| crystal | case | theory | remark | result |
|---|---|---|---|---|
| lone Mg adatom at a square-microfaceted A step on Ni(111) | - | transition-state theory on r2SCAN+rVV10 with RPBE's prefactor | this method missed its lab check on barriers | step-edge diffusion hop rate per path along the lower side of the step at 25 °C 7.8e+09 s⁻¹; step-edge diffusion hop rate per path along the lower side of the step at 100 °C 2.7e+10 s⁻¹; step-edge diffusion hop rate per path along the lower side of the step at 250 °C 1.1e+11 s⁻¹ |
| Si-rich a-SiN:H with 13 at.% H (Si52N56H16 model) | reaction Si-N + HBr → Si-Br + H-N of one molecule with one Si-N bond, one representative 1.75 Å bond, attacked Si coordinated by 1 H and 3 N, leaving N by 3 Si at 108° and 133° to that bond | r2SCAN+rVV10 | the glass is a bond-switching model; the highest of 2 saddles | calculated Eg(Γ) at the transition state 2.60 eV |
| a-SiOCN containing 11 at.% H (Si40O40N18C10H14 cell) | reaction Si-N + H2S → Si-SH + H-N of one molecule with one Si-N bond, one representative 1.74 Å bond, attacked Si coordinated by 2 O and 2 N, leaving N by 3 Si at 107° and 124° to that bond | r2SCAN+rVV10 | barely checked against measurements; the glass is a bond-switching model; probably about 0.2 eV too low, to judge by coupled cluster on molecules | barrier height ΔE‡ relative to the infinitely separated molecule and glass 2.14 eV; Ea (from the molecule's lowest state next to the bond) 2.74 eV |
| aqueous Si–N bond cleavage in Si(NH2)(OH)2-NH2 (Si3N4 cluster model) by H2O with the assistance of H3PO4 | 3 additional explicit H₂O, etchant at 1 mol L⁻¹, associative reaction path | ωB97M-V/SMD//B3LYP-D4 | this method missed its lab check | ΔG(TS3, Si–N cleavage) vs. separated reactants at 25 °C -31.9 kJ mol⁻¹ |
| zinc-blende gallium monophosphide | H_i-Mg_Ga pair, charge -1, spin 1/2, about Cs symmetry, nucleus: P with 1 H at 1.55 Å, 3 Ga at 2.34 to 2.49 Å and 1 Mg at 2.49 Å, 2.49 Å from the atom with the most spin | HSE | this charge is never the stable one | Voronoi atomic spin population ρ 0.150 electrons; s-orbital spin population in the atom's PAW sphere 0.023 electrons; p-projected spin magnetization within the atom's PAW sphere 0.010 electrons; integrated d spin density inside the atomic PAW sphere 0.039 electrons |
| otherwise adsorbate-free Ge(001)-(2×1) | reaction CH2* → CH* + H* (decomposition of an adsorbed fragment; the group's H moves to a surface Ge atom that is bonded to its site) bridging neighbouring atoms of two dimers in one row (Ge and Ge), 2.56 nm² surface cell | RPBE//r2SCAN+rVV10 | r2SCAN+rVV10 missed its lab check on barriers; the surface rearranged as it relaxed | reaction barrier 2.75 eV |
| bare (10-10) surface of GaN | ordered monolayer of the amine C8H19N (R-NH2 → RNH2*, R = octyl), areal density 3.04 nm⁻², 1-molecule supercell | BEEF-vdW on rev-vdW-DF2 geometries | not checked against measurements; protons moved, so the layer isn't quite the equation's product | energy of reaction per attached molecule starting from the unfunctionalised substrate and the gas (negative if downhill) -2.31 eV |
| an extra Zr atom in amorphous Ta75Si25 | relaxed from the largest voids, mean over sites | PBEsol on r2SCAN geometries | not checked against measurements; a learned potential made the glass | formation energy in the Zr-rich limit (bulk Zr reference) 1.50 eV |